DFT results

Calculations on tetragonal InGa2As3 in I-4m2 with HSE03 yield a calculated energy gap of 0.8 eV.
In experiments on S (Fddd), the Young's modulus is 19.5 GPa. In experiments on S (amorphous, glassy), the shear modulus is 2.1 GPa (273 K). Calculations on S in P3121 with DFT-PBE yield a G_VRH of 4.09 GPa, a Young's modulus (Voigt–Reuss–Hill average) of 10.29 GPa, a C11 of 2.76 GPa, a C12 of 1.07 GPa and a C13 of 1.69 GPa.